Relaxed structures from a DFT study of Be on Al's site in InAl3As4 (P-43m)

They can include metastable forms and reference structures, such as a clean host or a free molecule. Learned potentials proposed many of the starting structures, and made any amorphous part.

A periodic cell (Al17As24BeIn6, charge -1), relaxed in r2SCAN:
48
Lattice="-5.7807 -5.7807 5.7807 -5.7807 5.7807 5.7807 -5.7807 0 -11.5614" pbc="T T T"
As -7.283 -1.494 -10.057
Al -8.633 0.037 -8.642
As -7.202 1.598 -7.374
As -10.043 -1.494 -7.288
In -5.819 0.036 -5.826
Al -8.636 2.864 -5.811
In -11.523 -5.748 -5.742
Al -8.709 -2.915 -5.747
In -11.583 -0.052 -5.737
As -7.287 -1.492 -4.293
As -10.053 1.5 -4.288
As -10.146 -4.186 -4.188
As -12.981 -1.593 -4.182
Be -11.564 -2.891 -2.891
Al -5.791 -2.89 -2.906
Al -14.411 -0.039 -2.904
Al -8.715 -0.039 -2.877
Al -2.892 0.014 -2.889
Al -11.565 2.884 -2.89
Al -5.796 2.892 -2.892
As -10.143 -1.594 -1.598
As -7.292 -4.274 -1.506
As -15.834 -1.497 -1.491
As -4.277 -1.507 -1.51
As -13.077 1.502 -1.49
As -7.303 1.49 -1.506
As -10.061 4.284 -1.506
Al -8.717 -2.867 -0.04
In -11.54 -0.049 -0.048
In -5.78 0.003 0.005
Al -8.679 2.892 -0.002
As -10.068 -4.275 1.496
As -13.081 -1.489 1.504
As -7.298 -1.512 1.492
As -10.068 1.489 1.49
As -4.272 1.508 1.51
As -7.286 4.277 1.509
Al -5.773 -2.889 2.891
Al -14.493 0.037 2.863
Al -8.674 0 2.891
Al -5.776 2.891 2.908
As -7.279 -4.274 4.288
As -10.047 -1.517 4.287
As -7.278 1.488 4.294
Al -8.629 -2.867 5.824
In -11.56 0.002 5.774
Al -8.666 2.892 5.784
As -10.043 1.491 7.289

A periodic cell (Al35As48BeIn12, charge -1), relaxed in r2SCAN:
96
Lattice="5.7807 11.5614 5.7807 5.7807 5.7807 -11.5614 -5.7807 11.5614 -5.7807" pbc="T T T"
In 0.031 17.395 -17.298
As 1.431 18.937 -15.745
Al 0 14.458 -14.452
Al 2.848 17.371 -14.477
Al 2.891 11.556 -14.444
As 4.277 13.064 -13.063
As 1.496 15.847 -13.065
As 4.259 18.854 -13.078
As 4.248 24.619 -13.079
In 0.005 11.573 -11.565
Al 2.882 14.453 -11.567
In -0.037 17.394 -11.61
In 5.771 17.357 -11.569
Al 2.847 20.255 -11.601
In 5.771 23.135 -11.56
Al 2.932 8.696 -11.517
In 5.743 11.525 -11.519
As 7.285 13.058 -10.053
As -1.491 15.847 -10.069
As 4.278 15.836 -10.062
As 1.505 18.847 -10.064
As 4.267 21.609 -10.072
As 4.361 9.967 -9.967
As 1.523 13.056 -10.044
As 7.291 18.847 -10.05
Al 0.008 8.671 -8.669
Be 5.782 8.665 -8.671
Al 2.93 11.513 -8.693
Al 0 14.447 -8.673
Al 5.781 14.445 -8.671
Al 2.883 17.337 -8.68
Al 8.677 17.339 -8.661
Al 5.782 20.238 -8.67
Al 2.892 23.116 -8.679
Al 2.933 5.812 -8.647
Al 8.628 11.512 -8.649
As 4.345 7.381 -7.382
As 7.2 9.966 -7.375
As 1.507 10.055 -7.283
As -1.526 13.079 -7.282
As 4.271 13.062 -7.294
As 1.502 15.837 -7.281
As 7.283 15.836 -7.281
As 4.267 18.851 -7.295
As 10.052 18.854 -7.282
As 1.503 21.619 -7.284
As 7.296 21.611 -7.27
As 4.266 24.633 -7.293
Al 2.892 2.895 -5.776
In 0.007 5.786 -5.782
Al 2.929 8.647 -5.818
Al -2.89 8.675 -5.779
In 5.815 11.526 -5.829
In -0.005 11.563 -5.789
Al 2.895 14.443 -5.784
Al 8.678 14.454 -5.772
In -0.009 17.348 -5.778
In 5.789 17.359 -5.778
Al 2.89 20.232 -5.778
Al -2.932 14.427 -5.741
As 1.523 7.292 -4.283
As -1.513 10.066 -4.271
As 4.284 10.058 -4.292
As 1.506 13.067 -4.272
As 7.286 13.057 -4.285
As -1.509 15.836 -4.279
As 4.282 15.838 -4.282
As 10.064 15.848 -4.279
As 1.505 18.852 -4.266
As 7.298 18.852 -4.267
As 4.281 21.62 -4.28
Al 0.002 2.891 -2.881
Al 2.884 5.765 -2.889
Al 0.001 8.667 -2.894
Al 5.781 8.67 -2.9
Al 2.896 11.549 -2.9
Al -0.006 14.451 -2.891
Al 5.793 14.452 -2.896
Al 2.89 17.334 -2.89
Al -0.009 20.231 -2.878
Al 2.89 23.112 -2.882
As 1.498 4.277 -1.492
As 4.267 7.291 -1.516
As 1.502 10.058 -1.503
As 4.27 13.074 -1.516
As 1.499 15.839 -1.499
As 7.298 15.846 -1.511
As 4.269 18.85 -1.511
As 1.49 21.626 -1.489
Al 2.882 8.662 0.004
In 5.781 11.571 0
Al 2.891 14.452 0.003
As 4.275 10.057 1.501
As 7.292 13.067 1.512
As 4.28 15.839 1.503
As 1.51 18.848 1.51

A periodic cell (Al17As24BeIn6, charge -1), relaxed in HSE06:
48
Lattice="-5.7807 -5.7807 5.7807 -5.7807 5.7807 5.7807 -5.7807 0 -11.5614" pbc="T T T"
As -7.284 -1.493 -10.055
Al -8.635 0.036 -8.638
As -7.202 1.595 -7.374
As -10.044 -1.496 -7.282
In -5.821 0.033 -5.823
Al -8.636 2.862 -5.814
In -11.52 -5.746 -5.74
Al -8.709 -2.921 -5.746
In -11.583 -0.047 -5.737
As -7.294 -1.495 -4.289
As -10.049 1.502 -4.286
As -10.145 -4.182 -4.184
As -12.982 -1.593 -4.186
Be -11.566 -2.889 -2.89
Al -5.793 -2.889 -2.906
Al -14.409 -0.039 -2.907
Al -8.717 -0.038 -2.872
Al -2.893 0.017 -2.89
Al -11.563 2.884 -2.891
Al -5.793 2.892 -2.894
As -10.142 -1.597 -1.597
As -7.297 -4.274 -1.51
As -15.833 -1.496 -1.492
As -4.275 -1.508 -1.51
As -13.076 1.501 -1.494
As -7.303 1.494 -1.51
As -10.058 4.285 -1.508
Al -8.713 -2.864 -0.039
In -11.54 -0.049 -0.047
In -5.782 0.003 0.002
Al -8.68 2.89 -0.001
As -10.067 -4.274 1.491
As -13.08 -1.495 1.501
As -7.295 -1.514 1.496
As -10.069 1.49 1.493
As -4.27 1.505 1.509
As -7.288 4.275 1.511
Al -5.773 -2.89 2.895
Al -14.492 0.036 2.855
Al -8.673 0.001 2.89
Al -5.773 2.89 2.905
As -7.279 -4.275 4.29
As -10.048 -1.515 4.285
As -7.279 1.491 4.29
Al -8.632 -2.865 5.822
In -11.562 0.003 5.775
Al -8.666 2.89 5.787
As -10.044 1.491 7.292

A periodic cell (Al17As24BeIn6, net moment 1 μB), relaxed in HSE06:
48
Lattice="-5.7807 -5.7807 5.7807 -5.7807 5.7807 5.7807 -5.7807 0 -11.5614" pbc="T T T"
As -7.282 -1.496 -10.055
Al -8.631 0.02 -8.637
As -7.204 1.61 -7.38
As -10.047 -1.492 -7.285
Al -8.708 -2.915 -5.751
In -5.809 0.022 -5.82
Al -8.638 2.863 -5.807
In -11.533 -5.761 -5.747
In -11.581 -0.051 -5.739
As -7.292 -1.489 -4.296
As -10.049 1.505 -4.283
As -10.144 -4.172 -4.179
As -12.974 -1.589 -4.175
Be -11.565 -2.901 -2.889
Al -5.793 -2.89 -2.911
Al -14.411 -0.046 -2.903
Al -8.715 -0.044 -2.879
Al -2.892 -0.003 -2.89
Al -11.564 2.881 -2.889
Al -5.801 2.894 -2.886
As -10.148 -1.59 -1.605
As -7.298 -4.271 -1.515
As -15.832 -1.493 -1.488
As -4.282 -1.506 -1.509
As -13.082 1.507 -1.495
As -7.302 1.49 -1.504
As -10.06 4.283 -1.506
Al -8.711 -2.868 -0.044
In -11.542 -0.049 -0.048
In -5.774 0.001 0.008
Al -8.675 2.888 0.001
As -10.066 -4.258 1.498
As -13.078 -1.488 1.5
As -7.298 -1.506 1.489
As -10.069 1.495 1.488
As -4.267 1.51 1.518
As -7.282 4.278 1.508
Al -5.768 -2.887 2.885
Al -14.494 0.019 2.857
Al -8.673 -0.005 2.89
Al -5.776 2.889 2.911
As -7.28 -4.257 4.286
As -10.046 -1.511 4.29
As -7.277 1.494 4.295
Al -8.634 -2.867 5.828
In -11.566 -0.001 5.77
Al -8.669 2.889 5.782
As -10.044 1.491 7.287

A periodic cell (Al17As24BeIn6, charge -1), relaxed in DD-RSH-CAM:
48
Lattice="-5.7807 -5.7807 5.7807 -5.7807 5.7807 5.7807 -5.7807 0 -11.5614" pbc="T T T"
As -7.283 -1.494 -10.057
Al -8.633 0.037 -8.642
As -7.202 1.598 -7.374
As -10.043 -1.494 -7.288
In -5.819 0.036 -5.826
Al -8.636 2.864 -5.811
In -11.523 -5.748 -5.742
Al -8.709 -2.915 -5.747
In -11.583 -0.052 -5.737
As -7.287 -1.492 -4.293
As -10.053 1.5 -4.288
As -10.146 -4.186 -4.188
As -12.981 -1.593 -4.182
Be -11.564 -2.891 -2.891
Al -5.791 -2.89 -2.906
Al -14.411 -0.039 -2.904
Al -8.715 -0.039 -2.877
Al -2.892 0.014 -2.889
Al -11.565 2.884 -2.89
Al -5.796 2.892 -2.892
As -10.143 -1.594 -1.598
As -7.292 -4.274 -1.506
As -15.834 -1.497 -1.491
As -4.277 -1.507 -1.51
As -13.077 1.502 -1.49
As -7.303 1.49 -1.506
As -10.061 4.284 -1.506
Al -8.717 -2.867 -0.04
In -11.54 -0.049 -0.048
In -5.78 0.003 0.005
Al -8.679 2.892 -0.002
As -10.068 -4.275 1.496
As -13.081 -1.489 1.504
As -7.298 -1.512 1.492
As -10.068 1.489 1.49
As -4.272 1.508 1.51
As -7.286 4.277 1.509
Al -5.773 -2.889 2.891
Al -14.493 0.037 2.863
Al -8.674 0 2.891
Al -5.776 2.891 2.908
As -7.279 -4.274 4.288
As -10.047 -1.517 4.287
As -7.278 1.488 4.294
Al -8.629 -2.867 5.824
In -11.56 0.002 5.774
Al -8.666 2.892 5.784
As -10.043 1.491 7.289

A periodic cell (Al17As24BeIn6, net moment 1 μB), relaxed in DD-RSH-CAM:
48
Lattice="-5.7807 -5.7807 5.7807 -5.7807 5.7807 5.7807 -5.7807 0 -11.5614" pbc="T T T"
As -7.283 -1.497 -10.055
Al -8.63 0.019 -8.637
As -7.205 1.612 -7.382
As -10.046 -1.493 -7.285
Al -8.709 -2.914 -5.751
In -5.809 0.023 -5.82
Al -8.638 2.864 -5.808
In -11.533 -5.761 -5.747
In -11.582 -0.051 -5.739
As -7.293 -1.489 -4.295
As -10.048 1.506 -4.283
As -10.143 -4.17 -4.176
As -12.974 -1.59 -4.173
Be -11.565 -2.9 -2.889
Al -5.793 -2.89 -2.911
Al -14.411 -0.047 -2.903
Al -8.715 -0.046 -2.879
Al -2.892 -0.003 -2.889
Al -11.564 2.881 -2.889
Al -5.801 2.894 -2.886
As -10.148 -1.593 -1.607
As -7.299 -4.27 -1.515
As -15.831 -1.494 -1.488
As -4.281 -1.508 -1.51
As -13.083 1.507 -1.495
As -7.303 1.49 -1.505
As -10.06 4.282 -1.506
Al -8.712 -2.867 -0.044
In -11.541 -0.049 -0.048
In -5.774 0.001 0.008
Al -8.675 2.888 0.001
As -10.065 -4.257 1.499
As -13.079 -1.488 1.5
As -7.299 -1.507 1.489
As -10.068 1.496 1.489
As -4.266 1.511 1.519
As -7.282 4.278 1.508
Al -5.768 -2.887 2.885
Al -14.495 0.018 2.857
Al -8.673 -0.006 2.891
Al -5.776 2.89 2.911
As -7.281 -4.256 4.285
As -10.045 -1.512 4.289
As -7.278 1.495 4.294
Al -8.633 -2.866 5.828
In -11.566 -0.001 5.769
Al -8.669 2.89 5.782
As -10.043 1.492 7.288
